Calculated properties

tetragonal Zn2SeO (No. 115) by HSE06 (remark: doubtful) -> hole mass (harmonic mean over directions) 0.595 m_e
tetragonal InGa2Al2P5 (No. 119), -3% biaxial strain in the (001) plane by PET-OMat-S (machine-learned potential) -> volume 21.2 Å³ per atom